| Crystal | System | Method | Ta-H distance (bond that the reaction breaks) [Å] | Ta-H Mayer bond order (bond that the reaction breaks) | H-O distance (bond that the reaction breaks) [Å] | H-O Mayer bond order (bond that the reaction breaks) | Ta-O distance (bond that the reaction forms) [Å] | Ta-O Mayer bond order (bond that the reaction forms) |
|---|---|---|---|---|---|---|---|---|
| reactant complex of the gas-phase protolysis TaH2(CH3O)Cp2 + CH3OH → TaH(CH3O)2Cp2 + H2 | singlet state | ωB97X-D3(BJ) | 1.76 | 0.93 | 0.99 | 0.90 | 3.74 | 0.06 |